Computed values

formula; system; method; remark; result
Cu_In near the a-HfO2/a-In3GaZn2O8 interface; z = 0.6 Å into a-In3GaZn2O8 (z = 0 at interface 2), bonding neighbors: 6 O; TASK; "one site in one model; the glass itself may hold the carrier; not converged with the cell's size"; defect level (0/-1) above EV of a-In3GaZn2O8 0.86 eV
O-site C with added H close to the a-Al2O3/a-In3GaZn2O8 interface; 2.3 Å into the a-In3GaZn2O8 from interface 1; hybrid DFT (HSE06); "one site in one model; one charge is only metastable; the glass itself may hold the carrier; the passivant doesn't stay bonded at the defect; includes a wider rearrangement of the stack; an unsure charge correction; this method missed its lab check"; defect level (+5/-1) above EV of a-In3GaZn2O8 2.74 eV